Computed values

compound & symmetry & functional & bulk modulus [GPa] \\
\hline
Ge3Si3N8 & #143 & DFT-PBEsol & 201 \\
Mg2Cu4SiGeS6Se2 & #8 & SevenNet-0 (machine-learned potential) & 67 \\
BaAuIn2Si & #107 & PET-MAD-S 1.6 (machine-learned potential) & 58 \\
Te2P2S & C2/m & PET-OMAD-S+D3(BJ) (machine-learned potential) & 53 \\
Hg2Zn3Se3Te2 & #160 & Stillinger-Weber (force field) & 59 \\
CaCo4Sn6 & #121 & DFT-PBEsol & 110 \\
HgIn4As4Se & #160 & DFT-PBEsol & 55 \\
AgInSeTe & #9 & DFT-PBEsol & 49 \\
MgZrTiO5 & #36 & DFT-PBEsol & 152 \\
Sc2Ni3Zn & #194 & DFT-PBEsol & 140 \\
Ti2Pt2Pd & #127 & MACE-MPA-0 (machine-learned potential) & 165 \\
Cd2YAg & #44 & DFT-r2SCAN & 74 \\
Fe5Co3Pt2 & #123 & SevenNet-l3i5 (machine-learned potential) & 109 \\
MgAg2SnSe4 & #121 & SevenNet-l3i5 (machine-learned potential) & 44 \\
Ta2Nb2Ru & I4/mmm & DFT-PBEsol & 225 \\
AsO & #2 & r2SCAN+D3(BJ) & 37 \\
MgZnPbMnO6 & #146 & DFT-PBEsol & 170 \\
TaW2 & P21/m & DFT-r2SCAN & 278 \\
Fr2Tl3I5 & #12 & PET-MAD-S 1.6 (machine-learned potential) & 11 \\
Nb2WTiC4 & #160 & PET-OMAD-S (machine-learned potential) & 284 \\
Mg3Se2S & Cm & DFT-PBEsol & 51 \\
MgCu2SiS2Te2 & #42 & DFT-PBEsol & 64 \\
Na3LiCu2As2 & #6 & PET-MAD-S 1.6 (machine-learned potential) & 32 \\
MgCr5Te3Se5 & #8 & SevenNet-0 (machine-learned potential) & 59 \\